First-principles data

| compound | symmetry | system | functional | remark | result |
|---|---|---|---|---|---|
| solid C4H11ClGe (SMILES [CH3][Ge]([CH3])([CH3])[CH2]Cl) | - | molecular crystal, space group Pna21, 4 formula units per primitive cell, hypothetical packing copied from the Si analogue | rev-vdW-DF2 | - | calculated density 1.517 g/cm3; smallest unit cell dimension 6.313 angstrom; intermediate unit cell dimension 8.404 angstrom; longest unit-cell edge 13.803 angstrom; wavenumber of the softest optical mode at Γ 24 1/cm |
| wurtzite zinc(II) oxide | P6₃mc | Cu(Zn), charge 0, spin 1/2, about Cs symmetry, nucleus: Zn with 4 O at 1.96 to 1.99 Å, 3.17 Å from the atom with the most spin, mean of 2 alike | r2SCAN on HSE06 geometries | its structure isn't quite that of the measured centre; the isotropic part lacks core polarization | ⁶⁷Zn isotropic hyperfine interaction A_iso -2.67 MHz; Zn-67 anisotropic HFCC A_dip (A∥ = A_iso + 2A_dip) -0.48 MHz |
| NH₃* decomposition to NH₂* and H* on the (0001) face of ruthenium carrying 2.5 acetylacetonate groups per square nanometer | - | 1.59 nm² cell, acac: acetylacetonate | optB88-vdW//rev-vdW-DF2 | not checked against measurements | energy of reaction with all species adsorbed separately 0.19 eV |
| gaseous Mo(NtBu)2(NMe2)⁻ | - | singlet, anion of: bis(tert-butylimido)(dimethylamido)molybdenum | ωB97X-D3(BJ) | - | E_ZPE 9.094 eV |